Computed values

| formula | theory | remark | result |
|---|---|---|---|
| cubic CaO(100) on a rhombohedral MgCN2(01-12) substrate | r2SCAN+rVV10 | - | work of separation (WoS) 0.841 J/m2; shortest nearest-neighbour distance across the interface 2.13 Å; interfacial dipole energy -0.992 eV |
| film of zinc-blende AlSb(110) on half-Heusler YNiSb(110) | r2SCAN+rVV10 with HSE06 band edges | - | hole barrier from AlSb into YNiSb -0.827 eV; electron barrier from YNiSb into AlSb 0.326 eV |
| Fm-3m TiN(100) on Ia-3 Pr2O3(100) | r2SCAN+rVV10 | this method failed a lab check: work of separation | work of separation (WoS) 0.940 J/m2 |
| Cmce Ga(001) on P-3m1 SnSe2(0001) | r2SCAN+rVV10 | - | shortest nearest-neighbour distance across the interface 2.47 Å; interfacial dipole energy -1.10 eV |
| rhombohedral MgTiO3(01-12) on a perovskite GdScO3(110) substrate | r2SCAN+rVV10 | - | work of separation (WoS) 2.06 J/m2; shortest nearest-neighbour distance across the interface 1.82 Å; interfacial dipole energy 1.19 eV |
| interface of InAs with AlAs0.25Sb0.75 (substrate: AlSb(001)) | HSE06 with spin–orbit coupling | - | electron barrier from InAs into AlAs0.25Sb0.75 1.21 eV; hole barrier from InAs into AlAs0.25Sb0.75 -0.0823 eV; calculated bandgap of InAs 0.175 eV; calculated bandgap of AlAs0.25Sb0.75 1.30 eV |
| hexagonal Ti(0001)/cubic MgS(100) Schottky contact | r2SCAN+rVV10 with HSE06 band edges | this method failed a lab check: a barrier's change between two metals on one substrate | n-type Schottky barrier 0.114 eV; p-type Schottky barrier 3.72 eV |
| hexagonal Ru(0001) on a trirutile MgSb2O6(101) substrate | r2SCAN+rVV10 | this method failed a lab check: work of separation | work of separation (WoS) 1.50 J/m2 |
| film of hexagonal BN(0001) on tetragonal Bi2O2Se(112), coincidence cell 2 | r2SCAN+rVV10 with HSE06 band edges | - | hole barrier from BN into Bi2O2Se -1.43 eV; electron barrier from Bi2O2Se into BN 3.14 eV |
| interface of ZnTe with MgS (substrate: Zn0.575Cd0.425Se(001)) | HSE06 with spin–orbit coupling | - | electron barrier from ZnTe into MgS -0.244 eV; hole barrier from ZnTe into MgS 2.54 eV; calculated bandgap of ZnTe 2.02 eV; calculated bandgap of MgS 4.32 eV |
| cubic Co2MnSi(110)/cubic BaO(100) Schottky contact | r2SCAN+rVV10 with HSE06 band edges | this method failed a lab check: a barrier's change between two metals on one substrate | n-type Schottky barrier 1.09 eV; p-type Schottky barrier 2.14 eV |
| cubic NaBr(100) on a tetragonal PrSF(001) substrate | r2SCAN+rVV10 | - | work of separation (WoS) 0.683 J/m2; shortest nearest-neighbour distance across the interface 2.73 Å; interfacial dipole energy -1.30 eV |